fluorinated monoclinic HfO2(001), with 7.6 bridging F per nm², F atom (bonded to Hf of the surface) of reacted HF (split into F (on Hf) and H (on O)), coverage 0.95 per nm² / r²SCAN ΔSCF on r²SCAN+rVV10 geometries (remark: its lab check passed, but had no case like this; one of several forms of this termination; the surface is metastable, as it has a lower form; other products may be lower) / F 1s BE (vs. E_vac of the adsorbate-free surface, one-point calibration to experiment) 689.85 eV